formula	space group	system	method	remark	result
trigonal Sc₆Sn₂C	P3̄m1, trigonal	-	r²SCAN	-	ΔEf -0.69 eV atom⁻¹
L10 AuCu	P4/mmm, tetragonal	ε_biax = -3% in the (100) plane	optB88-vdW	-	near-Fermi-level density of states (DOS, window half-width ≈ 0.2 eV) 0.281 states/eV per atom; Fermi velocity averaged over the Fermi surface 11.37 10⁵ m/s; mean biaxial stress (tension positive) -1.270 GPa
orthorhombic Pb₂MgSnS₄	Pmm2, orthorhombic	-	HSEsol	-	theoretical E_gap 0.00 eV
monoclinic Hf₃TiO₂	C2/m, monoclinic	keeping the Hf₃ZrO₂ lattice	r²SCAN	-	near-Fermi-level density of states (DOS, window half-width ≈ 0.4 eV) 0.399 states/eV per atom
tetragonal CuBeSe₂	I4̄2d, tetragonal	-	r²SCAN	-	ρ 5.114 g/cc; average nearest-neighbor distance 2.267 Å; unit cell dimension a 5.361 Å; lattice constant c 10.41 Å; average distance from the Cu site to its 4 nearest neighbors 2.371 Å
trigonal Ge₂As₂Te₅	P3̄m1, trigonal	uniaxial strain ∥ [0001]: +1%	rev-vdW-DF2	-	cell volume per atom 27.8 Å³/atom
SiTe2	I4/mcm	-	WC	doubtful	near-Fermi-level density of states (DOS, window half-width ≈ 0.2 eV) 0.428 states/eV per atom
MgGeS3	Pnma	-	MACE-MPA-0 (machine-learned potential)	-	ΔEf -0.52 eV atom⁻¹
orthorhombic Cd₄MgHgSe₄Te₂	Pmm2, orthorhombic	6 GPa	optB88-vdW	-	cell volume per atom 28.6 Å³/atom
monoclinic As₄Te₅	P2₁/m, monoclinic	0.5 GPa	rev-vdW-DF2	-	theoretical E_gap 0.20 eV
TiPdAl	P63/mmc	-	PBEsol	-	bulk modulus B 151 GPa
Hf4Pt3Ag	Pm	-	PBEsol	-	frequency of the lowest Γ-point optical mode (negative values denote imaginary frequencies) 59.22 cm^-1
trigonal Ga₅AlN₃As₃	P3m1, trigonal	-	LAK	-	near-Fermi-level density of states (DOS, window half-width ≈ 0.4 eV) 0.084 states/eV per atom
LaMoN3	P21/m	+2% biaxial strain in the (001) plane	GAM	-	strain energy 6.815 meV atom⁻¹; mean biaxial stress (tension positive) 3.391 GPa
monoclinic ScAsS₂	C2/c, monoclinic	-	HSE06	-	theoretical E_gap 0.00 eV
monoclinic In₃Al₂Sb₅	C2/m, monoclinic	-	PBEsol	-	near-Fermi-level density of states (DOS, window half-width ≈ 0.2 eV) 0.552 states/eV per atom
trigonal Ti₃AsO₂	P3̄m1, trigonal	-	r²SCAN	-	theoretical E_gap 0.00 eV
triclinic silicon sesquitelluride (Si₂Te₃)	P1, triclinic	-	PBEsol	-	near-Fermi-level density of states (DOS, window half-width ≈ 0.2 eV) 0.356 states/eV per atom
orthorhombic CsScSe₂	Immm, orthorhombic	8 GPa	HSE06	-	unit cell dimension a 6.244 Å; lattice parameter b 7.012 Å; lattice constant c 10.44 Å; ρ 4.878 g/cc; average nearest-neighbor distance 2.731 Å; average distance from the Sc site to its 4 nearest neighbors 2.496 Å
Hf4ZrS6Se4	P3m1	-	TPSSh	-	theoretical E_gap 1.15 eV
monoclinic In₂ScAlO₆	C2/m, monoclinic	-	GW (G₀W₀@HSE06)	-	theoretical minimum direct energy gap 3.674 eV
tetragonal Sr₄In₂C	I4₁/amd, tetragonal	-	PBEsol	-	ΔEf -0.05 eV atom⁻¹
YBiO4	I41/amd	-1.6% biaxial strain in the (001) plane	PBEsol	-	cell volume per atom 15.1 Å³/atom
cubic Ni₂SiSe₄	Fd3̄m, cubic	-	LDA	-	near-Fermi-level density of states (DOS, window half-width ≈ 0.4 eV) 0.619 states/eV per atom